Q: What does RPBE//r2SCAN+rVV10 give for the reaction Zr(NH2)3* + F* + NH3(g) → Zr(NH2)4* + HF(g) at a top Zr atom (originally bonded to 6 F; already out on the surface, 6.4 Å from its lattice site) on fluorinated ($\bar{1}$11) facet of m-ZrO$_2$ carrying 18.0 F per square nanometre (in a rebuilt form of the surface, 1.33 nm² cell) (remark: not checked against measurements; a state may be metastable; includes a rearrangement of the surface; the surface has many rebuilt forms, and lower ones may exist; the surface is metastable, as it has a lower form)?
A: The energy of reaction for ligand uptake is 1.18 eV.

Task: estimate the RPBE//r2SCAN+rVV10 result for the reaction Ga(C2H5)2* + F* + C2H6(g) → Ga(C2H5)3* + HF(g) at a top Ga atom (originally bonded to 5 F) on GaF3(01-12) at its fivefold site (2.01 nm² cell) (remark: not checked against measurements; a state may be metastable).
Answer: energy of reaction for ligand uptake 1.47 eV

Q: What does RPBE//r2SCAN+rVV10 give for the reaction HfBr3* + F* + HBr(g) → HfBr4* + HF(g) at the added Hf atom (originally bonded to 6 F) on HfF4(100) with one added HfF4 unit (1.52 nm² cell) (remark: not checked against measurements; a state may be metastable)?
A: The energy of reaction for ligand uptake is 0.05 eV.

Q: What does RPBE//r2SCAN+rVV10 give for the reaction Ti* + CF3COOH(g) → Ti(CF3COO)* + H* (on O) at a top Ti atom (originally bonded to 5 O) on bare anatase TiO2(101) (1.55 nm² cell) (remark: not checked against measurements)?
A: The energy of reaction for ligand uptake is -0.29 eV.

Q: What does rev-vdW-DF2//r2SCAN+rVV10 give for the reaction In* + F* + H2O(g) → In(OH)* + HF(g) at a top In atom (originally bonded to 3 O and 3 F) on fluorinated In$_2$O$_3$(111) surface of the bixbyite phase at a F coverage of 3.4 nm⁻² (1.78 nm² cell) (remark: not checked against measurements)?
A: The energy of reaction for ligand uptake is 0.10 eV.

Q: What does r2SCAN+rVV10 give for the reaction Mg(C2H5)* + F* + Zn(C2H5)2(g) → Mg(C2H5)2* + ZnF(C2H5)(g) at a top Mg atom (originally bonded to 5 F) on MgF$_2$(110) surface (1.58 nm² cell) (remark: not checked against measurements)?
A: The energy of reaction for ligand uptake is 2.54 eV.

Task: estimate the RPBE//r2SCAN+rVV10 result for the reaction Al(NMe2)2* + F* + Ga(NMe2)3(g) → Al(NMe2)3* + GaF(NMe2)2(g) at a top Al atom (originally bonded to 6 F) on α-AlF3(01-12) at its sixfold site (1.92 nm² cell) (remark: not checked against measurements; a state may be metastable).
Answer: energy of reaction for ligand uptake -0.21 eV

Task: estimate the HSE06-D3(BJ)//r2SCAN+rVV10 result for the reaction Zr(NMe2)* + F* + HNMe2(g) → Zr(NMe2)2* + HF(g) at a top Zr atom (originally bonded to 6 F) on amorphous ZrF4 (1.39 nm² cell) (remark: not checked against measurements; a state may be metastable; one site of one small amorphous model).
Answer: energy of reaction for ligand uptake 1.05 eV